First-principles data

Q: What does DFT-PBEsol give for hexagonal Hf2N2Se (P6_3/mmc)?
A: The static dielectric constant is 21.7.

Task: estimate the DFT-r2SCAN result for triclinic Sc4Al3GaO12 (P-1).
Answer: static dielectric constant 19.5